Relaxed structures from a DFT study of these cases:
- a 2-atom Fe cluster on TiN(111), with a full layer of O in the places of the next N
- a single Fe adatom on TiN(111), with a full layer of O in the places of the next N
- a 3-atom Fe cluster on TiN(111), with a full layer of O in the places of the next N
- a 4-atom Fe cluster on TiN(111), with a full layer of O in the places of the next N
- a 5-atom Fe cluster on TiN(111), with a full layer of O in the places of the next N
- a 6-atom Fe cluster on TiN(111), with a full layer of O in the places of the next N

They can include metastable forms and reference structures, such as a clean host or a free molecule. Learned potentials proposed many of the starting structures, and made any amorphous part.

A slab (FeN36O24Ti48, net moment 3.2 μB), relaxed in r2SCAN+rVV10 with the first 48 atoms held:
109
Lattice="10.3475 0 0 -5.1737 8.9612 0 0 0 27.7" pbc="T T F"
O 1.725 0 2
O 6.898 0 2
O -0.862 1.494 2
O 4.311 1.494 2
O 1.725 2.987 2
O 6.898 2.987 2
O -0.862 4.481 2
O 4.311 4.481 2
O -3.449 5.974 2
O 1.725 5.974 2
O -0.862 7.468 2
O 4.311 7.468 2
Ti 3.449 0 2.95
Ti 8.623 0 2.95
Ti 0.862 1.494 2.95
Ti 6.036 1.494 2.95
Ti -1.725 2.987 2.95
Ti 3.449 2.987 2.95
Ti 0.862 4.481 2.95
Ti 6.036 4.481 2.95
Ti -1.725 5.974 2.95
Ti 3.449 5.974 2.95
Ti -4.312 7.468 2.95
Ti 0.862 7.468 2.95
N 0 0 4.17
N 5.174 0 4.17
N 2.587 1.494 4.17
N 7.761 1.494 4.17
N 0 2.987 4.17
N 5.174 2.987 4.17
N -2.587 4.481 4.17
N 2.587 4.481 4.17
N 0 5.974 4.17
N 5.174 5.974 4.17
N -2.587 7.468 4.17
N 2.587 7.468 4.17
Ti 1.725 0 5.389
Ti 6.898 0 5.389
Ti -0.862 1.494 5.389
Ti 4.311 1.494 5.389
Ti 1.725 2.987 5.389
Ti 6.898 2.987 5.389
Ti -0.862 4.481 5.389
Ti 4.311 4.481 5.389
Ti -3.449 5.974 5.389
Ti 1.725 5.974 5.389
Ti -0.862 7.468 5.389
Ti 4.311 7.468 5.389
N 3.45 0.001 6.605
N 8.624 0.002 6.612
N 0.863 1.494 6.608
N 6.035 1.494 6.605
N -1.724 2.986 6.612
N 3.45 2.986 6.606
N 0.863 4.482 6.612
N 6.036 4.48 6.608
N -1.726 5.974 6.612
N 3.447 5.975 6.612
N -4.311 7.466 6.612
N 0.862 7.468 6.608
Ti 0.001 0.001 7.821
Ti 5.172 0.003 7.817
Ti 2.59 1.494 7.817
Ti 7.753 1.494 7.817
Ti 0.001 2.986 7.821
Ti 5.172 2.985 7.816
Ti 2.591 4.473 7.817
Ti 7.759 4.481 7.821
Ti 0 5.976 7.821
Ti 5.174 5.973 7.821
Ti -2.583 7.475 7.818
Ti 2.585 7.468 7.821
N 4.312 1.494 9.049
N 1.711 -0.001 9.053
N -0.857 1.494 9.066
N 1.711 2.989 9.053
N 6.906 2.999 9.053
N -0.862 4.481 9.064
N 4.317 4.493 9.053
N 1.722 5.979 9.066
N 6.896 5.97 9.066
N -0.856 7.456 9.053
N 4.311 7.468 9.063
N 1.732 8.951 9.053
Ti 6.077 1.495 10.212
Ti 3.43 3.023 10.212
Ti -1.745 8.926 10.213
Ti 8.633 0.006 10.305
Ti 0.888 1.494 10.313
Ti -1.714 2.984 10.306
Ti 0.862 4.492 10.305
Ti 6.024 4.46 10.314
Ti -1.733 5.969 10.304
Ti 3.441 5.982 10.307
Ti 0.849 7.491 10.313
Ti 6.035 7.458 10.304
O 7.762 1.495 11.237
O 0.005 2.99 11.234
O 2.587 4.483 11.237
O 7.76 4.476 11.234
O -0.004 5.978 11.234
O 5.169 5.972 11.234
O -2.587 7.467 11.238
O 2.587 7.474 11.234
O -5.169 8.959 11.234
O 2.575 1.494 11.364
O 5.18 2.999 11.364
O 0.006 8.951 11.364
Fe 4.311 1.495 12.219

A slab (FeN36O24Ti48, net moment 3.2 μB), relaxed in r2SCAN+rVV10 with the first 48 atoms held:
109
Lattice="10.3475 0 0 -5.1737 8.9612 0 0 0 27.7" pbc="T T F"
O 1.725 0 2
O 6.898 0 2
O -0.862 1.494 2
O 4.311 1.494 2
O 1.725 2.987 2
O 6.898 2.987 2
O -0.862 4.481 2
O 4.311 4.481 2
O -3.449 5.974 2
O 1.725 5.974 2
O -0.862 7.468 2
O 4.311 7.468 2
Ti 3.449 0 2.95
Ti 8.623 0 2.95
Ti 0.862 1.494 2.95
Ti 6.036 1.494 2.95
Ti -1.725 2.987 2.95
Ti 3.449 2.987 2.95
Ti 0.862 4.481 2.95
Ti 6.036 4.481 2.95
Ti -1.725 5.974 2.95
Ti 3.449 5.974 2.95
Ti -4.312 7.468 2.95
Ti 0.862 7.468 2.95
N 0 0 4.17
N 5.174 0 4.17
N 2.587 1.494 4.17
N 7.761 1.494 4.17
N 0 2.987 4.17
N 5.174 2.987 4.17
N -2.587 4.481 4.17
N 2.587 4.481 4.17
N 0 5.974 4.17
N 5.174 5.974 4.17
N -2.587 7.468 4.17
N 2.587 7.468 4.17
Ti 1.725 0 5.389
Ti 6.898 0 5.389
Ti -0.862 1.494 5.389
Ti 4.311 1.494 5.389
Ti 1.725 2.987 5.389
Ti 6.898 2.987 5.389
Ti -0.862 4.481 5.389
Ti 4.311 4.481 5.389
Ti -3.449 5.974 5.389
Ti 1.725 5.974 5.389
Ti -0.862 7.468 5.389
Ti 4.311 7.468 5.389
N 3.45 0.002 6.612
N 8.623 0 6.608
N 0.861 1.493 6.612
N 6.034 1.494 6.612
N -1.724 2.986 6.612
N 3.449 2.987 6.608
N 0.863 4.482 6.605
N 6.037 4.482 6.612
N -1.724 5.974 6.608
N 3.448 5.974 6.605
N -4.31 7.466 6.612
N 0.863 7.466 6.605
Ti 10.345 -0.001 7.821
Ti 2.587 1.495 7.822
Ti 7.761 1.491 7.821
Ti 0.005 2.996 7.818
Ti 5.171 2.987 7.821
Ti -2.586 4.482 7.822
Ti 2.585 4.483 7.817
Ti 0.003 5.974 7.817
Ti 5.164 5.974 7.818
Ti -2.586 7.466 7.821
Ti 2.585 7.465 7.816
Ti 0.005 8.953 7.818
N 1.724 5.974 9.049
N 1.724 0 9.064
N 6.904 0.012 9.053
N 4.309 1.498 9.066
N 9.483 1.49 9.066
N 1.73 2.975 9.053
N 6.898 2.987 9.064
N -0.876 4.48 9.053
N 4.319 4.47 9.053
N -3.444 5.974 9.066
N -0.876 7.469 9.053
N 4.319 7.479 9.053
Ti 0.841 4.445 10.211
Ti 3.491 5.974 10.212
Ti 0.841 7.504 10.211
Ti 3.448 0.011 10.306
Ti 0.853 1.487 10.306
Ti 6.027 1.501 10.305
Ti 3.436 3.01 10.314
Ti 8.621 2.976 10.306
Ti 6.046 4.485 10.306
Ti -1.698 5.974 10.313
Ti -4.301 7.463 10.305
Ti 3.436 8.938 10.314
O 5.173 0.002 11.237
O 2.582 1.496 11.234
O 7.756 1.491 11.234
O -0.001 2.986 11.237
O 5.173 2.992 11.234
O -2.582 4.478 11.234
O 5.175 5.974 11.237
O -2.582 7.47 11.234
O 5.173 8.956 11.234
O 2.594 4.469 11.364
O -0.013 5.975 11.364
O 2.593 7.479 11.364
Fe 1.724 5.974 12.218

A slab (FeN36O24Ti48, net moment 3 μB), relaxed in RPBE with the first 48 atoms held:
109
Lattice="10.3475 0 0 -5.1737 8.9612 0 0 0 27.7" pbc="T T F"
O 1.725 0 2
O 6.898 0 2
O -0.862 1.494 2
O 4.311 1.494 2
O 1.725 2.987 2
O 6.898 2.987 2
O -0.862 4.481 2
O 4.311 4.481 2
O -3.449 5.974 2
O 1.725 5.974 2
O -0.862 7.468 2
O 4.311 7.468 2
Ti 3.449 0 2.95
Ti 8.623 0 2.95
Ti 0.862 1.494 2.95
Ti 6.036 1.494 2.95
Ti -1.725 2.987 2.95
Ti 3.449 2.987 2.95
Ti 0.862 4.481 2.95
Ti 6.036 4.481 2.95
Ti -1.725 5.974 2.95
Ti 3.449 5.974 2.95
Ti -4.312 7.468 2.95
Ti 0.862 7.468 2.95
N 0 0 4.17
N 5.174 0 4.17
N 2.587 1.494 4.17
N 7.761 1.494 4.17
N 0 2.987 4.17
N 5.174 2.987 4.17
N -2.587 4.481 4.17
N 2.587 4.481 4.17
N 0 5.974 4.17
N 5.174 5.974 4.17
N -2.587 7.468 4.17
N 2.587 7.468 4.17
Ti 1.725 0 5.389
Ti 6.898 0 5.389
Ti -0.862 1.494 5.389
Ti 4.311 1.494 5.389
Ti 1.725 2.987 5.389
Ti 6.898 2.987 5.389
Ti -0.862 4.481 5.389
Ti 4.311 4.481 5.389
Ti -3.449 5.974 5.389
Ti 1.725 5.974 5.389
Ti -0.862 7.468 5.389
Ti 4.311 7.468 5.389
N 3.45 0.001 6.639
N 8.622 0.001 6.642
N 0.864 1.494 6.641
N 6.035 1.494 6.639
N 3.45 2.986 6.64
N 8.622 2.987 6.642
N 0.864 4.48 6.642
N 6.035 4.479 6.641
N -1.725 5.975 6.642
N 3.449 5.973 6.642
N -4.311 7.468 6.642
N 0.861 7.469 6.641
Ti 5.172 0.004 7.878
Ti 10.342 0.001 7.869
Ti 2.591 1.494 7.878
Ti 7.761 1.494 7.863
Ti -0.005 2.986 7.87
Ti 5.172 2.984 7.878
Ti -2.586 4.485 7.87
Ti 2.587 4.481 7.863
Ti 0.003 5.971 7.869
Ti 5.177 5.978 7.87
Ti -2.587 7.468 7.863
Ti 2.588 7.463 7.87
N -0.854 1.494 9.138
N 4.311 1.494 9.118
N 1.718 2.989 9.13
N 6.903 2.992 9.13
N -0.862 4.481 9.132
N 4.313 4.487 9.13
N 1.72 5.982 9.138
N 6.894 5.967 9.138
N -0.861 7.462 9.13
N 4.312 7.468 9.132
N -3.455 8.96 9.13
N 1.729 8.957 9.13
Ti 6.048 1.494 10.332
Ti 3.443 2.998 10.332
Ti -1.73 8.952 10.334
Ti 8.623 0.006 10.393
Ti 0.875 1.494 10.41
Ti 8.623 2.982 10.393
Ti 0.867 4.484 10.393
Ti 6.03 4.47 10.411
Ti -1.729 5.977 10.393
Ti 3.444 5.972 10.393
Ti -4.306 7.465 10.393
Ti 0.856 7.479 10.41
O 7.762 1.494 11.36
O -0.003 2.991 11.355
O -2.582 4.481 11.356
O 2.586 4.482 11.36
O -0.002 5.97 11.356
O 5.172 5.978 11.356
O -2.587 7.467 11.361
O 2.591 7.468 11.356
O 5.171 8.957 11.355
O 2.522 1.494 11.503
O 5.206 3.042 11.502
O 0.033 8.905 11.503
Fe 4.311 1.492 12.269

A slab (Fe2N36O24Ti48, net moment 6.1 μB), relaxed in r2SCAN+rVV10 with the first 48 atoms held:
110
Lattice="10.3475 0 0 -5.1737 8.9612 0 0 0 27.7" pbc="T T F"
O 1.725 0 2
O 6.898 0 2
O -0.862 1.494 2
O 4.311 1.494 2
O 1.725 2.987 2
O 6.898 2.987 2
O -0.862 4.481 2
O 4.311 4.481 2
O -3.449 5.974 2
O 1.725 5.974 2
O -0.862 7.468 2
O 4.311 7.468 2
Ti 3.449 0 2.95
Ti 8.623 0 2.95
Ti 0.862 1.494 2.95
Ti 6.036 1.494 2.95
Ti -1.725 2.987 2.95
Ti 3.449 2.987 2.95
Ti 0.862 4.481 2.95
Ti 6.036 4.481 2.95
Ti -1.725 5.974 2.95
Ti 3.449 5.974 2.95
Ti -4.312 7.468 2.95
Ti 0.862 7.468 2.95
N 0 0 4.17
N 5.174 0 4.17
N 2.587 1.494 4.17
N 7.761 1.494 4.17
N 0 2.987 4.17
N 5.174 2.987 4.17
N -2.587 4.481 4.17
N 2.587 4.481 4.17
N 0 5.974 4.17
N 5.174 5.974 4.17
N -2.587 7.468 4.17
N 2.587 7.468 4.17
Ti 1.725 0 5.389
Ti 6.898 0 5.389
Ti -0.862 1.494 5.389
Ti 4.311 1.494 5.389
Ti 1.725 2.987 5.389
Ti 6.898 2.987 5.389
Ti -0.862 4.481 5.389
Ti 4.311 4.481 5.389
Ti -3.449 5.974 5.389
Ti 1.725 5.974 5.389
Ti -0.862 7.468 5.389
Ti 4.311 7.468 5.389
N 3.445 0.007 6.617
N 8.623 0.002 6.608
N 0.866 1.497 6.614
N 6.032 1.498 6.614
N -1.724 2.985 6.611
N 3.451 2.99 6.611
N 0.859 4.478 6.614
N 6.039 4.48 6.613
N -1.728 5.97 6.618
N 3.45 5.974 6.608
N -4.31 7.469 6.609
N 0.858 7.469 6.609
Ti 10.345 0 7.823
Ti 2.589 1.507 7.844
Ti 7.754 1.49 7.822
Ti -2.581 4.47 7.843
Ti 2.58 4.487 7.825
Ti -0.001 5.979 7.814
Ti 5.171 5.977 7.823
Ti -2.59 7.47 7.813
Ti 2.577 7.47 7.813
Ti -0.001 8.959 7.812
Ti -0.008 2.987 7.855
Ti 5.165 2.993 7.853
N 4.332 7.47 9.039
N 1.731 0 9.069
N -0.859 1.5 9.061
N 4.293 1.499 9.066
N 1.732 2.982 9.066
N 6.905 2.996 9.065
N -0.882 4.477 9.065
N 4.315 4.478 9.062
N -3.443 5.977 9.068
N 1.719 5.981 9.056
N -0.864 7.469 9.069
N 1.719 8.958 9.055
Ti 8.686 0.019 10.212
Ti 6.008 1.55 10.227
Ti 0.833 4.432 10.226
Ti 3.512 5.966 10.209
Ti 0.87 7.471 10.242
Ti 3.455 0.028 10.309
Ti 0.871 1.504 10.317
Ti 3.422 3.034 10.323
Ti 8.6 2.955 10.322
Ti 6.043 4.482 10.32
Ti -1.715 5.953 10.307
Ti -4.274 7.475 10.325
O 5.162 2.998 11.249
O 5.195 5.981 11.232
O -2.579 7.468 11.238
O -5.154 8.956 11.233
O 2.578 1.507 11.251
O -0.013 2.976 11.251
O 7.75 4.468 11.251
O 5.122 0.03 11.364
O 7.715 1.389 11.354
O 2.543 4.587 11.356
O -0.052 5.947 11.366
O 2.773 7.469 11.406
Fe 1.57 6.216 12.336
Fe 1.567 8.715 12.335

A slab (Fe2N36O24Ti48, net moment 7.1 μB), relaxed in r2SCAN+rVV10 with the first 48 atoms held:
110
Lattice="10.3475 0 0 -5.1737 8.9612 0 0 0 27.7" pbc="T T F"
O 1.725 0 2
O 6.898 0 2
O -0.862 1.494 2
O 4.311 1.494 2
O 1.725 2.987 2
O 6.898 2.987 2
O -0.862 4.481 2
O 4.311 4.481 2
O -3.449 5.974 2
O 1.725 5.974 2
O -0.862 7.468 2
O 4.311 7.468 2
Ti 3.449 0 2.95
Ti 8.623 0 2.95
Ti 0.862 1.494 2.95
Ti 6.036 1.494 2.95
Ti -1.725 2.987 2.95
Ti 3.449 2.987 2.95
Ti 0.862 4.481 2.95
Ti 6.036 4.481 2.95
Ti -1.725 5.974 2.95
Ti 3.449 5.974 2.95
Ti -4.312 7.468 2.95
Ti 0.862 7.468 2.95
N 0 0 4.17
N 5.174 0 4.17
N 2.587 1.494 4.17
N 7.761 1.494 4.17
N 0 2.987 4.17
N 5.174 2.987 4.17
N -2.587 4.481 4.17
N 2.587 4.481 4.17
N 0 5.974 4.17
N 5.174 5.974 4.17
N -2.587 7.468 4.17
N 2.587 7.468 4.17
Ti 1.725 0 5.389
Ti 6.898 0 5.389
Ti -0.862 1.494 5.389
Ti 4.311 1.494 5.389
Ti 1.725 2.987 5.389
Ti 6.898 2.987 5.389
Ti -0.862 4.481 5.389
Ti 4.311 4.481 5.389
Ti -3.449 5.974 5.389
Ti 1.725 5.974 5.389
Ti -0.862 7.468 5.389
Ti 4.311 7.468 5.389
N 3.45 0.002 6.606
N 8.626 0 6.614
N 0.863 1.497 6.615
N 6.037 1.495 6.612
N 3.447 2.99 6.614
N 8.622 2.987 6.615
N 0.863 4.482 6.61
N 6.037 4.479 6.614
N -1.724 5.976 6.606
N 3.452 5.976 6.615
N -4.31 7.469 6.61
N 0.863 7.469 6.606
Ti 0.005 0 7.83
Ti 5.174 0.001 7.815
Ti 2.597 1.483 7.831
Ti 7.761 1.493 7.828
Ti -0.001 2.996 7.83
Ti 5.173 2.987 7.828
Ti -2.578 4.496 7.831
Ti 2.585 4.485 7.83
Ti 0.002 5.977 7.817
Ti 5.182 5.978 7.829
Ti -2.585 7.471 7.817
Ti 2.572 7.471 7.831
N -0.861 7.47 9.044
N 1.71 0.003 9.053
N 6.909 0.013 9.052
N -0.863 1.495 9.069
N 4.318 1.509 9.052
N 1.723 2.993 9.068
N 6.896 2.984 9.067
N -0.855 4.467 9.053
N 4.313 4.481 9.069
N 1.735 5.963 9.053
N 6.883 5.973 9.053
N 4.316 7.469 9.068
Ti 3.429 0.041 10.206
Ti -1.744 5.94 10.202
Ti 0.908 7.472 10.205
Ti 8.643 -0.001 10.323
Ti 0.861 1.514 10.31
Ti 6.017 1.461 10.303
Ti 3.437 3.003 10.322
Ti 8.614 2.978 10.321
Ti 0.842 4.521 10.309
Ti 6.032 4.468 10.322
Ti 3.467 5.983 10.312
Ti -4.266 7.471 10.309
O 0.007 0 11.239
O 2.586 1.497 11.237
O 7.758 1.485 11.24
O -0.008 2.993 11.24
O 5.168 2.981 11.24
O 2.584 4.488 11.239
O 7.757 4.475 11.237
O 5.183 5.97 11.24
O 2.591 7.469 11.236
O -0.019 6.009 11.347
O -2.547 7.469 11.347
O -0.02 8.927 11.345
Fe -0.862 7.468 12.414
Fe -0.86 7.471 14.655

A slab (Fe2N36O24Ti48, net moment 7.7 μB), relaxed in r2SCAN+rVV10 with the first 48 atoms held:
110
Lattice="10.3475 0 0 -5.1737 8.9612 0 0 0 27.7" pbc="T T F"
O 1.725 0 2
O 6.898 0 2
O -0.862 1.494 2
O 4.311 1.494 2
O 1.725 2.987 2
O 6.898 2.987 2
O -0.862 4.481 2
O 4.311 4.481 2
O -3.449 5.974 2
O 1.725 5.974 2
O -0.862 7.468 2
O 4.311 7.468 2
Ti 3.449 0 2.95
Ti 8.623 0 2.95
Ti 0.862 1.494 2.95
Ti 6.036 1.494 2.95
Ti -1.725 2.987 2.95
Ti 3.449 2.987 2.95
Ti 0.862 4.481 2.95
Ti 6.036 4.481 2.95
Ti -1.725 5.974 2.95
Ti 3.449 5.974 2.95
Ti -4.312 7.468 2.95
Ti 0.862 7.468 2.95
N 0 0 4.17
N 5.174 0 4.17
N 2.587 1.494 4.17
N 7.761 1.494 4.17
N 0 2.987 4.17
N 5.174 2.987 4.17
N -2.587 4.481 4.17
N 2.587 4.481 4.17
N 0 5.974 4.17
N 5.174 5.974 4.17
N -2.587 7.468 4.17
N 2.587 7.468 4.17
Ti 1.725 0 5.389
Ti 6.898 0 5.389
Ti -0.862 1.494 5.389
Ti 4.311 1.494 5.389
Ti 1.725 2.987 5.389
Ti 6.898 2.987 5.389
Ti -0.862 4.481 5.389
Ti 4.311 4.481 5.389
Ti -3.449 5.974 5.389
Ti 1.725 5.974 5.389
Ti -0.862 7.468 5.389
Ti 4.311 7.468 5.389
N 3.454 0 6.612
N 8.623 -0.001 6.604
N 0.865 1.492 6.609
N 6.034 1.498 6.61
N 3.451 2.988 6.614
N 8.62 2.988 6.609
N 0.861 4.478 6.608
N 6.034 4.485 6.612
N -1.725 5.976 6.614
N 3.447 5.973 6.612
N -4.307 7.468 6.61
N 0.862 7.465 6.612
Ti 5.184 0 7.835
Ti 2.58 1.489 7.826
Ti 7.76 1.486 7.814
Ti -0.002 2.984 7.818
Ti 5.181 2.992 7.836
Ti 2.579 4.481 7.834
Ti 7.76 4.472 7.825
Ti 0.004 5.968 7.834
Ti 5.168 5.983 7.834
Ti -2.586 7.476 7.836
Ti 2.594 7.479 7.828
Ti 5.168 8.957 7.815
N 6.882 0.003 9.047
N -0.86 1.498 9.038
N 4.322 7.455 9.047
N 4.313 1.492 9.071
N 1.73 2.998 9.062
N 6.896 2.988 9.063
N -0.855 4.491 9.062
N 4.32 4.473 9.066
N 1.721 5.968 9.061
N 6.896 5.974 9.071
N -0.874 7.47 9.066
N -3.447 8.96 9.063
Ti 3.439 8.944 10.15
Ti 0.901 1.51 10.241
Ti -1.729 3.029 10.24
Ti 3.449 5.941 10.248
Ti 0.833 7.452 10.248
Ti 3.478 0.008 10.333
Ti 6.057 1.498 10.293
Ti 3.464 2.992 10.317
Ti 0.85 4.458 10.33
Ti 6.028 4.51 10.335
Ti -1.727 5.991 10.318
Ti -4.319 7.489 10.292
O 2.592 1.492 11.243
O 5.185 2.993 11.246
O 7.756 4.485 11.243
O -2.588 7.479 11.246
O -0.01 0.055 11.335
O 7.813 1.512 11.335
O -0.024 2.945 11.28
O 2.577 4.47 11.25
O -0.005 5.96 11.251
O 5.162 5.991 11.256
O 2.572 7.442 11.34
O 0.021 8.959 11.256
Fe 9.145 0.905 12.66
Fe 2.863 7.948 13.149

A slab (Fe2N36O24Ti48, net moment 6.3 μB), relaxed in r2SCAN+rVV10 with the first 48 atoms held:
110
Lattice="10.3475 0 0 -5.1737 8.9612 0 0 0 27.7" pbc="T T F"
O 1.725 0 2
O 6.898 0 2
O -0.862 1.494 2
O 4.311 1.494 2
O 1.725 2.987 2
O 6.898 2.987 2
O -0.862 4.481 2
O 4.311 4.481 2
O -3.449 5.974 2
O 1.725 5.974 2
O -0.862 7.468 2
O 4.311 7.468 2
Ti 3.449 0 2.95
Ti 8.623 0 2.95
Ti 0.862 1.494 2.95
Ti 6.036 1.494 2.95
Ti -1.725 2.987 2.95
Ti 3.449 2.987 2.95
Ti 0.862 4.481 2.95
Ti 6.036 4.481 2.95
Ti -1.725 5.974 2.95
Ti 3.449 5.974 2.95
Ti -4.312 7.468 2.95
Ti 0.862 7.468 2.95
N 0 0 4.17
N 5.174 0 4.17
N 2.587 1.494 4.17
N 7.761 1.494 4.17
N 0 2.987 4.17
N 5.174 2.987 4.17
N -2.587 4.481 4.17
N 2.587 4.481 4.17
N 0 5.974 4.17
N 5.174 5.974 4.17
N -2.587 7.468 4.17
N 2.587 7.468 4.17
Ti 1.725 0 5.389
Ti 6.898 0 5.389
Ti -0.862 1.494 5.389
Ti 4.311 1.494 5.389
Ti 1.725 2.987 5.389
Ti 6.898 2.987 5.389
Ti -0.862 4.481 5.389
Ti 4.311 4.481 5.389
Ti -3.449 5.974 5.389
Ti 1.725 5.974 5.389
Ti -0.862 7.468 5.389
Ti 4.311 7.468 5.389
N 3.445 0.006 6.615
N 8.622 0 6.605
N 0.865 1.496 6.61
N 6.031 1.497 6.612
N -1.724 2.985 6.608
N 3.45 2.989 6.609
N 0.858 4.477 6.611
N 6.038 4.478 6.61
N -1.729 5.968 6.614
N 3.448 5.973 6.605
N 0.858 7.467 6.608
N 6.035 7.467 6.607
Ti 2.589 1.505 7.84
Ti 7.754 1.489 7.819
Ti 5.165 2.989 7.85
Ti 2.58 4.484 7.82
Ti 7.763 4.467 7.839
Ti -0.003 5.977 7.807
Ti 5.168 5.973 7.819
Ti -2.593 7.467 7.805
Ti 2.575 7.467 7.808
Ti -0.003 8.957 7.806
Ti 5.168 8.96 7.819
Ti -0.009 2.984 7.851
N 4.328 7.468 9.037
N -0.86 1.498 9.059
N 4.293 1.498 9.063
N 1.73 2.981 9.063
N 6.904 2.994 9.063
N -0.881 4.477 9.063
N 4.314 4.477 9.06
N -3.443 5.976 9.066
N 1.717 5.98 9.053
N -0.865 7.468 9.065
N -3.443 8.96 9.066
N 1.717 8.956 9.053
Ti 8.684 0.019 10.207
Ti 6.007 1.548 10.223
Ti 0.833 4.429 10.221
Ti 3.51 5.958 10.205
Ti 0.868 7.469 10.238
Ti 3.45 0.026 10.306
Ti 0.866 1.504 10.316
Ti 3.423 3.028 10.317
Ti 8.598 2.953 10.317
Ti 6.038 4.476 10.318
Ti -1.723 5.95 10.303
Ti -4.278 7.471 10.323
O 2.577 1.505 11.25
O 5.193 5.981 11.232
O -2.58 7.468 11.236
O -5.155 8.955 11.232
O -0.013 2.977 11.251
O 5.162 2.997 11.251
O 7.75 4.469 11.25
O 5.12 0.027 11.362
O 7.715 1.391 11.351
O 2.543 4.583 11.352
O -0.053 5.949 11.362
O 2.771 7.467 11.404
Fe 1.568 6.215 12.332
Fe 1.567 8.714 12.33

A slab (Fe2N36O24Ti48, net moment 7.2 μB), relaxed in r2SCAN+rVV10 with the first 48 atoms held:
110
Lattice="10.3475 0 0 -5.1737 8.9612 0 0 0 27.7" pbc="T T F"
O 1.725 0 2
O 6.898 0 2
O -0.862 1.494 2
O 4.311 1.494 2
O 1.725 2.987 2
O 6.898 2.987 2
O -0.862 4.481 2
O 4.311 4.481 2
O -3.449 5.974 2
O 1.725 5.974 2
O -0.862 7.468 2
O 4.311 7.468 2
Ti 3.449 0 2.95
Ti 8.623 0 2.95
Ti 0.862 1.494 2.95
Ti 6.036 1.494 2.95
Ti -1.725 2.987 2.95
Ti 3.449 2.987 2.95
Ti 0.862 4.481 2.95
Ti 6.036 4.481 2.95
Ti -1.725 5.974 2.95
Ti 3.449 5.974 2.95
Ti -4.312 7.468 2.95
Ti 0.862 7.468 2.95
N 0 0 4.17
N 5.174 0 4.17
N 2.587 1.494 4.17
N 7.761 1.494 4.17
N 0 2.987 4.17
N 5.174 2.987 4.17
N -2.587 4.481 4.17
N 2.587 4.481 4.17
N 0 5.974 4.17
N 5.174 5.974 4.17
N -2.587 7.468 4.17
N 2.587 7.468 4.17
Ti 1.725 0 5.389
Ti 6.898 0 5.389
Ti -0.862 1.494 5.389
Ti 4.311 1.494 5.389
Ti 1.725 2.987 5.389
Ti 6.898 2.987 5.389
Ti -0.862 4.481 5.389
Ti 4.311 4.481 5.389
Ti -3.449 5.974 5.389
Ti 1.725 5.974 5.389
Ti -0.862 7.468 5.389
Ti 4.311 7.468 5.389
N 3.449 0.002 6.613
N 0.86 1.492 6.613
N 6.033 1.494 6.613
N 3.448 2.987 6.608
N 8.623 2.984 6.613
N 0.862 4.481 6.603
N 6.037 4.481 6.613
N -1.725 5.973 6.608
N 3.447 5.973 6.603
N -4.31 7.465 6.613
N 0.862 7.466 6.603
N 3.448 8.96 6.608
Ti 2.586 1.494 7.823
Ti 7.76 1.488 7.823
Ti 0.007 3 7.824
Ti 5.17 2.986 7.823
Ti -2.586 4.48 7.823
Ti 2.585 4.48 7.812
Ti 0 5.972 7.812
Ti 5.155 5.972 7.822
Ti -2.586 7.464 7.823
Ti 2.585 7.464 7.81
Ti 0.007 8.944 7.822
Ti 5.17 8.958 7.823
N 1.724 5.974 9.041
N 6.904 0.014 9.05
N 4.309 1.497 9.066
N 9.482 1.489 9.066
N 1.731 2.971 9.051
N 6.898 2.986 9.067
N -0.88 4.478 9.051
N 4.321 4.467 9.051
N -3.446 5.974 9.066
N -0.879 7.469 9.051
N 4.321 7.48 9.05
N -3.45 8.96 9.067
Ti 0.839 4.442 10.199
Ti 3.493 5.974 10.199
Ti 0.84 7.506 10.199
Ti 3.446 0.018 10.31
Ti 0.851 1.483 10.309
Ti 6.023 1.508 10.313
Ti 3.426 3.027 10.309
Ti 8.62 2.972 10.309
Ti 6.053 4.488 10.31
Ti -1.679 5.974 10.309
Ti -4.293 7.464 10.312
Ti 3.428 8.925 10.31
O 5.172 0.002 11.234
O 2.581 1.5 11.237
O 7.754 1.485 11.236
O -0.003 2.983 11.235
O 5.17 2.995 11.237
O -2.579 4.478 11.237
O 5.176 5.974 11.234
O -2.579 7.469 11.237
O 5.169 8.951 11.236
O 2.568 4.513 11.346
O 0.037 5.974 11.346
O 2.568 7.434 11.345
Fe 1.723 5.972 12.407
Fe 1.756 6 14.652
